DFT results

Hf<sub>2</sub>TiMoSi<sub>2</sub> (space group P2<sub>1</sub>/m), biaxially strained by -1.2% in the (010) plane
functional: MACE-MPA-0 (machine-learned potential)
V/N: 17 A^3/atom

L11 PtAg
functional: GGA-PBEsol
V/N: 16 A^3/atom

ZnIn2PbO6 (space group P-6m2)
functional: MACE-MPA-0 (machine-learned potential)
V/N: 14 A^3/atom

TaNb2VO10 (space group Pm)
functional: r²SCAN
V/N: 13 A^3/atom